Crystal, Case, Method, Au–N(ligand ring) bond length (mean) [Å], Total number of HBs donated to the outer solvating waters, Number of hydrogen bonds accepted from outer-sphere water molecules
aqueous [Au(C3H4N2)2]⁺, "linear, singlet, ligand bound by 2 ring N, protonated at ring N ×2; ligand, in any protonation state: pyrazole", B3LYP-D4/C-PCM with 12 explicit outer waters, 2.027, 2, 0.00